First-principles data

Compound & Symmetry & System & Method & Remark & Highest phonon wavenumber at q = 0 (without LO–TO splitting) [cm⁻¹] \\
\hline
Mg2N2Ni & C2/m, monoclinic & - & PBEsol & without LO-TO splitting & 714 \\
KSrRhF6 & P312 & +1% biaxial strain in the (11-20) plane & r2SCAN & without LO-TO splitting & 525 \\
Hf2Ir6C & Fm-3m & - & PBEsol & doubtful: two programs disagree under PBEsol; without LO-TO splitting & 614 \\
CaO2 & Cmcm, orthorhombic & - & r2SCAN & without LO-TO splitting & 886 \\
CMo3NTa & Imm2, orthorhombic & - & PBEsol & without LO-TO splitting & 695 \\
Hf3InZn2 & P4/mmm, tetragonal & ε = +1% along [001], all other strain components zero & PET-OMat-S (machine-learned potential) & without LO-TO splitting & 174 \\
CrHf2N & R-3m, rhombohedral & - & r2SCAN & without LO-TO splitting & 507 \\
alpha-GeS & - & +1.6% [001] uniaxial strain & rVV10 & without LO-TO splitting & 311 \\